First-principles data

the reaction 5 Ti(CH3CH(CH3)O)4(g) + 3/2 Si3H8(g) → Ti5Si3(s) + 20 CH3C(CH3)O(g) + 13 H2(g) + 3/2 SiH4(g) was studied in optB88-vdW//rev-vdW-DF2 (remark: this method missed its lab check, putting depositions too far uphill), where its electronic energy change of the reaction, ΔE equals 30.65 eV, its Gibbs free energy of reaction at 200 °C and 1 bar partial pressure of each gas equals 6.96 eV, its Gibbs free energy of reaction at 300 °C and 1 bar partial pressure of each gas equals 2.79 eV and its Gibbs free energy of reaction at 400 °C and 1 bar partial pressure of each gas equals -1.38 eV.
Within r²SCAN, vacancy-assisted indium migration in TiSi (Pnma) (substituting for Si, with an Si vacancy partner, cell setting b < c < a) is found to have a Q_Bader(In), lowest-energy state of -0.96 e, a magnetic moment of In in the lowest-energy state of 0.02 μB, a defect relaxation volume in the ground state of 6.3 Å³, a minimum In-Si distance in the ground state of 2.54 Å and a minimum In-Ti distance in the ground state of 2.63 Å.
Within rev-vdW-DF2, the band of the antisymmetric Mo-O stretch of O bonded to Mo and Ni (one mode per cell) at the reacting site after the step MoO2Cl2 → MoO2Cl* + Cl* on bare Ni(111) (0.8 nm² cell) (remark: not checked against measurements; the product may have lower forms) is found to have an I_IR per cell (E ⊥ surface) of 0.0 km/mol.
Within r2SCAN ΔSCF, an O atom (bonded to 3 Al at 1.73 to 1.82 Å; 2.7 Å from the defect's centre; 3.8 Å into the amorphous Al2O3 from the electrode's outer plane) at interstitial O (1.9 Å into the amorphous Al2O3 from the electrode's outer plane) in a stack of Al2O3 (amorphous) contacted on both sides by TiN(001) (remark: atoms' shifts narrowly missed their lab check; one small model of the interface; the stack has a lower, rebuilt form; includes a wider rearrangement of the stack; the shift's zero is unsure by a few tenths of an eV) is found to have an O 1s BE shift (reference: mean peak position in defect-free amorphous Al2O3, 3–5.5 Å from the metal) of -0.18 eV.
Within optB88-vdW//rev-vdW-DF2, the elementary step HCOOH* → CHOH* + O* on Ir(211) precovered with 1.6 cyclopentadienyl groups per nm² (surface cell area 1.82 nm²) (remark: the same calculation in rev-vdW-DF2 missed its lab check on clean surfaces' barriers; any barrier to entering the layer is left out) is found to have an apparent activation barrier, referenced to the gas-phase reactant of -0.49 eV.
the first transition state in the aqueous cleavage of the Si-Si bond of SiH(OSiH3)2-SiH3 (a cluster model of silicon's native oxide) by HF2⁻ with NH4⁺ (3 further explicit waters, etchant at 1 mol/L, its parts already together, associative path; at this point: Si-F forms and 2 H transfers) was studied in B3LYP-D4/C-PCM, where its Si–Si distance to the leaving group equals 2.340 Å, its imaginary frequency magnitude equals 70 cm-1, its incipient Si–F bond length equals 2.598 Å and its angle between the forming bond and the leaving-group bond equals 72 deg.
Decohesion at a (0001) layer of interstitial fluorine atoms in Co (P6_3/mmc) (F coverage 4.78 atoms nm⁻² or 1 per 4 primitive 1×1 cells, no net cell charge, cleavage through a 1.98 Å interlayer gap) was studied in GGA-PBEsol, where its unrelaxed separation energy at an opening displacement of 2.2 Å equals 1.768 J/m² and its rigid separation energy in the large-separation limit equals 1.895 J/m².
chlorine at the coincidence interface joining Ru(0001) to β-Si3N4(0001) (areal solute density 1/1.58 nm⁻², commensurate 25:3 surface cells, θ = 30°, ε(Si3N4) = 2.6%, 2.6%) was studied in GGA-PBEsol (remark: the same calculation in r2SCAN missed its lab check; an idealized interface, with no sites tried inside the Si3N4; the fracture surfaces are metastable), where its Rice-Wang embrittlement energy per solute atom, signed negative for embrittlers and positive for cohesion enhancers, solute ending up on the Ru fracture surface equals -2.73 eV.
The nitrogen–lanthanum complex (N_O–La_Hf) in ordered Hf0.5Zr0.5O2 (Pc) (polar orthorhombic, layer-by-layer Hf/Zr ordering on (001), defect charge +1, total spin 1/2, O site (nearest neighbors: 2 Hf + 2 Zr, avg. 2.19 Å), defect point group ≈ C1) was studied in PBEsol on HSE06 geometries (remark: this charge is never the stable one), where its total hafnium spin population equals 0.00 electrons, its total lanthanum spin population equals 0.01 electrons, its total nitrogen spin population equals 0.59 electrons, its total oxygen spin population equals 0.40 electrons and its total zirconium spin population equals 0.01 electrons.
Within LAK on r2SCAN geometries, a Ga atom (bonded to 5 O; 2.79 Å from the defect) at an O vacancy (charge +2; the missing O was bonded to 1 In, 1 Ga and 1 Zn; nearest metals Zn at 2.4 Å, Ga at 2.8 Å, In at 2.9 Å, Ga at 3.1 Å and Ga at 3.2 Å) in amorphous In-Ga-Zn oxide (In:Ga:Zn = 1:2:1) (remark: such values missed their lab check; a learned potential made the glass) is found to have a nuclear quadrupole coupling constant C_Q of ⁷¹Ga of 27.6 MHz.
Within harmonic transition-state theory on rev-vdW-DF2, PH* → H* + P* on Cu(111) (remark: this method missed its lab check on barriers) is found to have a log10 k_fwd (s⁻¹) at 200 °C of 9.2, a log10 k_fwd (s⁻¹) at 300 °C of 9.9, a log10 k_fwd (s⁻¹) at 400 °C of 10.4 and a log10 k_b (s⁻¹ per site, unit coverages) at 300 °C of 9.3.
The recoil ejection of Ga(OH) from the surface of GaN(10-10), with one OH on each top Ga and one H on each top N (kick along the outward normal to the group Ga(OH) as a whole, which has 3 Ga-N bonds to the surface and whose Ga lies 2.15 Å below the highest atom, 0.99 nm² cell at 0 K) was studied in r2SCAN molecular dynamics (remark: not checked against measurements; the threshold for a recoil of one of its atoms alone could be quite different), where its threshold energy for recoil ejection equals 11.7 eV and its recoil-threshold to frozen-atom-removal energy ratio equals 1.60.
Within LAK with a full core hole on r2SCAN geometries, an O atom (neighbours In at 2.10 Å (which has 5 O), In at 2.11 Å (3 O), In at 2.29 Å (6 O); 2.41 Å from the defect) at an O vacancy (charge 0; the missing O was bonded to 4 In; nearest metals In at 1.7 Å, In at 2.4 Å, In at 2.5 Å, In at 2.8 Å and Zn at 3.7 Å) in amorphous In-Zn oxide (In:Zn = 2:1) (remark: such values missed their lab check; a learned potential made the glass; includes a lasting rearrangement of the glass) is found to have a ΔE_onset (O K-edge XAS, relative to the same atom without the defect) of -1.22 eV and an O K-edge XAS centroid shift vs. the same atom in the defect-free structure of -0.06 eV.
The etch step (*Ge)3GeBr + HF(g) → (*Ge)2GeBrF + *GeH (HF breaking the Ge-Ge back bond) on Ge(111), with one Br on each top Ge atom (1.25 nm² cell) was studied in HSE06-D3(BJ)//r2SCAN+rVV10 (remark: not checked against measurements; other bonds change too; the product probably lies well above its usual form), where its energy of reaction (infinitely separated reactants to product) equals 1.69 eV.
a 5-atom Re cluster on θ-TaN(0001), with a full layer of NH in the places of the next N (lowest heaped or upright form) was studied in GGA-PBEsol (remark: an idealized termination), where its d_min(Re-Re) in the cluster equals 2.26 Å, its nearest-neighbour distance to surface N equals 2.04 Å, its q_B(cluster) equals 1.21 e, its Σm_Hirshfeld over the cluster atoms (spin only) equals 1.8 μB and its cluster/support interaction energy with the isolated cluster kept at its adsorbed geometry (positive for attraction) equals 6.35 eV.
oxygen interstitial near the heterointerface of an amorphous HfO2 film on amorphous In2O3 (2.9 Å into the amorphous In2O3 from interface 2, bonded to 1 Hf + 2 In at charge +1, bonded to 4 In at charge -2, Fermi level at the VBM of amorphous In2O3, against O2 molecules) was studied in HISS (remark: one site in one model; its depth differs with its charge; not checked against measurements), where its defect formation energy in charge state -1 equals 3.80 eV.
Within LAK ΔSCF on r2SCAN geometries, an O atom (neighbours Ga at 1.84 Å (which has 4 O), Ga at 1.90 Å (5 O), Ga at 1.98 Å (5 O); 2.42 Å from the defect) at an O vacancy with two H 3.5 and 4.1 Å away (charge 0; as two H on metals; the missing O was bonded to 1 In and 2 Ga; the metals nearest to the vacant site are Ga at 2.0 Å, In at 2.0 Å, Ga at 2.3 Å, In at 3.0 Å and In at 3.5 Å) in amorphous In-Ga oxide (In:Ga = 1:2) (remark: not checked against measurements; a learned potential made the glass) is found to have an O 1s core-level shift (CLS) from the mean O binding energy in the pristine film of -0.34 eV.
Within r2SCAN+rVV10, the band of the Si-O stretch of OH bonded to Si (2 modes per cell) at the reacting site after the step O-H* + Si(nPr)(OMe)3 → O-Si(nPr)(OMe)2* + MeOH on amorphous SiO2 with 4.1 OH/nm² (cell area 1.5 nm²) (remark: not checked against measurements; one small patch, and a learned potential made the glass; the product may have lower forms; less sure, as it couples to atoms that were held) is found to have an I_IR per cell (E ⊥ surface) of 96 km/mol.
Zn2SnO4 (P4122) with Sb on 3.12% of the Zn sites (7.7×10²⁰ cm⁻³) (periodic array of neutral dopants, site beside 4 O, at the undoped r2SCAN lattice, site symmetry 2, no spin-orbit coupling) was studied in r²SCAN (remark: the same calculation in HSE06 missed its lab check), where its calculated doped-minus-undoped band gap difference using the host-like band edges equals 0.333 eV.
IrCl(CO)3 adsorbed on Si-terminated IrSi(011) (b < a < c) precovered with 10.2 H nm⁻² (surface cell area 1.57 nm²) was studied in RPBE//rev-vdW-DF2 (remark: the same calculation in rev-vdW-DF2 missed its lab check on clean surfaces; the layer rearranges into a higher form than its reference, and a lower one may exist; an adsorbed state may be short-lived; it may split as it lands), where its E_ads − E_ads(clean surface), positive if weaker equals 1.08 eV.
interstitial Ni in densified vitreous SiO2 (E_F = (E_VBM + E_CBM)/2) was studied in PBEsol on r2SCAN geometries (remark: not checked against measurements; the glass is a bond-switching model), where its most stable charge state equals 1 e.
Random substitution of silicon by zinc in TiSi2 (Fddd) (4% of Si sites, equivalent to 2.9 per 100 total lattice sites) was studied in GGA-PBEsol, where its RMS atomic displacement from lattice sites equals 0.04 Å and its largest eigenvalue of the strain tensor relative to the volume-matched perfect crystal, in any cell, accurate to within 2 points equals 0.1 %.
The yttrium–hafnium complex (Y_Al–Hf_Al) in AlN (charge -1, spin 1, about Cs symmetry, nucleus: Al with 4 N at 1.82 to 1.90 Å, 5.47 Å from the atom with the most spin, mean of 2 alike) was studied in PBEsol on HSE06 geometries, where its local spin population from Voronoi analysis equals 0.009 electrons.
Within r²SCAN, Ge_i migration in AlV2C (P6_3/mmc) is found to have a magnetic moment of Ge in the lowest-energy state of 0 μB, a defect relaxation volume in the ground state of 15.5 Å³, a minimum Ge-Al distance in the ground state of 2.25 Å and a minimum Ge-V distance in the ground state of 2.67 Å.
An O atom (bonded to C and Si) of intact adsorbed (3-aminopropyl)triethoxysilane on bare Mo(110) (coverage 0.65 per nm²) was studied in PBEsol ΔSCF on r2SCAN+rVV10 geometries (remark: its lab check passed, but had no case like this; the hole is probably overscreened in this small cell; a charge-transfer final state, so the main line may lie higher), where its BE(O 1s) relative to the Fermi edge with single-line experimental calibration equals 533.02 eV.
Within HSE06 on r2SCAN+rVV10 geometries, C:HfO2 (antipolar Pbca, C on 1.56% of anion sites, compensating V_O on 1.56% of O sites) (variable-cell relaxation to zero stress, Hf32CO62 supercell) (remark: not checked against measurements) is found to have a HOMO offset relative to the polar orthorhombic Pca2_1 phase, with levels aligned at the anions of 0.15 eV and a conduction band minimum relative to that of the polar Pca21 phase (aligned at the anions) of -0.28 eV.
the gas-phase ligand exchange Sb(N(CH3)2)3 + AlCl3 → Sb(N(CH3)2)2Cl + Al(N(CH3)2)Cl2 was studied in ωB97X-D3(BJ), where its entropy of reaction at 298 K and 1 bar equals 18.3 J/(mol K) and its ΔZPE of reaction equals 2.1 kJ/mol.
An O atom (neighbours Ga at 1.83 Å (which has 4 O), Zn at 1.88 Å (4 O), In at 2.15 Å (6 O)) in amorphous 1:4:1 indium-gallium-zinc oxide (undefected host, quenched structure no. 8, broadening width 1 eV, energies corrected to reproduce the experimental peak in ZnO) was studied in r2SCAN with a full core hole (remark: such values missed their lab check; a learned potential made the glass), where its onset energy of the oxygen K-edge NEXAFS spectrum at the 0.25 Mb level equals 532.46 eV, its O K-edge absorption centroid position in the 528–548 eV window equals 538.53 eV, its photon energy of the 1st of 4 absorption maxima at the oxygen K edge equals 534.3 eV, its energy position of oxygen K-edge XANES peak 2 of 4 equals 536.1 eV, its energy of the 3rd of 4 peaks in the O K-edge XAS spectrum equals 538.0 eV and its position of the 4th of 4 absorption peaks at the O K edge equals 546.3 eV.
Within r2SCAN+rVV10//rev-vdW-DF2, the reaction AlH2(EtCp)* → AlH(EtCp)* + H* on Al-terminated NiAl(100) (remark: the same calculation in rev-vdW-DF2 missed its lab check; an adsorbate's ring lies on the surface, and has nearly left its metal) is found to have a transition-state energy relative to the adsorbed reactant of 0.73 eV.
The hydrogen–silicon complex (H_i–Si_Hf) in monoclinic HfO2 (total magnetic moment 0 μB for q = +1 and 1 μB for q = 0) was studied in DD-r2SCAN (remark: one charge is never the lowest (negative U); one vibration describes it poorly; from an extrapolated curve; such values missed their lab check), where its Huang–Rhys factor S for relaxation in charge state 0 from the geometry of charge state +1 equals 78.
a free-standing ZrO2 slab (parent phase: monoclinic P21/c, orientation: (001), cation layers: 6) (p(2×1), clean surfaces, 2 Y on Zr sites plus 1 O vacancy per 54 Å², dopants one cation layer below the surface) was studied in one-shot HSE06 on r2SCAN+rVV10 orbitals and geometries (remark: not checked against measurements; includes a lasting rearrangement of the host), where its doping reaction energy (reactant: bixbyite Y2O3, by-product: monoclinic ZrO2) equals -0.088 eV per Y.
Within HSE06 ΔSCF on r2SCAN geometries, In on P's site in zinc-blende InP (F-43m) (charge -2, atom: In with 4 In at 2.61 to 2.62 Å, part of the defect) (remark: such values missed their lab check, which had only other elements; one k-point can split like atoms by about 0.3 eV) is found to have a ΔBE(In 3d) vs. defect-free bulk of -2.20 eV.